compound  functional  result
Fd-3m C(100) on Amm2 BaTiO3(100)  r²SCAN+rVV10  shortest distance across 1.43 Å
Pt$_2$Si (100) on a BaMg$_2$Bi$_2$ (10-11) substrate  r²SCAN+rVV10  shortest distance across 2.68 Å; interface dipole 2.17 eV
ZrIr$_3$ (100) on a CaZrO$_3$ (010) substrate  r²SCAN+rVV10  shortest distance across 2.06 Å; interface dipole 0.88 eV
NdZn (100) on a Ge (100) substrate  r²SCAN+rVV10  shortest distance across 2.83 Å; interface dipole -1.01 eV
Pt (100) on a ZnP$_2$ (001) substrate  r²SCAN+rVV10  shortest distance across 2.20 Å; interface dipole 1.59 eV
HfIr$_3$ (110) on a KSmS$_2$ (10-14) substrate  r²SCAN+rVV10  shortest distance across 2.28 Å; interface dipole 1.27 eV
Fm-3m Ag(100) on Pm-3m KHgF3(100)  r²SCAN+rVV10  shortest distance across 2.21 Å; interface dipole -1.32 eV
β-W (100) on a SiO$_2$ (110) (I-42d) substrate  r²SCAN+rVV10  shortest distance across 2.09 Å; interface dipole -0.79 eV